Simulation summary

amorphous HfO2 with 6.7 OH per nm², carrying the product of O-H* + Ru(cymene)(chd) → O-Ru(cymene)(chd·H)*, reaction Ru(cymene)(chd·H)* + H2 → RuH(cymene)* + chd·H2, 1.19 nm² cell
functional: HSE06-D3(BJ)//r2SCAN+rVV10
remark: not checked against measurements; one patch of a glass that a learned potential made
ΔE_rxn (separated reactants → adsorbed products): 0.91 eV
ΔE, separated reactants → separated products: 1.39 eV
desorption energy of the gaseous by-product: 0.48 eV